Computed values

When the reaction SiCl3N(C(CH3)(NCH3))(CH3)* → Me-amd* + SiCl3* on Si-terminated MnP-type RhSi(011) (axes b < a < c) (Me-amd: N,N'-dimethylacetamidinate) is calculated with RPBE//rev-vdW-DF2 (remark: not checked against measurements; a lower, chelated state may have been missed), the reaction energy (each species adsorbed separately) is -1.08 eV.

We ran optB88-vdW//rev-vdW-DF2 on the reaction cyclo[C(CHC)CHCCHCHCH]* → cyclo[C(CHC)CCCHCHCH]* + H* on Ru(0001) (remark: not checked against measurements) and found that its reaction energy (each species adsorbed separately) is 0.12 eV.

We ran r2SCAN+rVV10 on the reaction CH3S* + H* → MeSH at a full inhibitor layer of methanethiol (bound by MeSH + OH* → CH3S* + H2O; 3.3 per nm²) on a-HfO₂ slab with 6.7 surface OH per nm² (1.19 nm² cell) (remark: this method missed its lab check on layers' densities and losses; one patch of a glass that a learned potential made) and found that its reaction energy (to the adsorbed products) is 0.80 eV, its reaction energy (to the separated products) is 2.21 eV and its desorption energy of the gaseous product is 1.41 eV.

When the reaction CH₃OH* + Cl* → CH₃O* + HCl* on the Mo(321) surface is calculated with optB88-vdW//rev-vdW-DF2 (remark: not checked against measurements), the reaction energy (each species adsorbed separately) is 1.03 eV.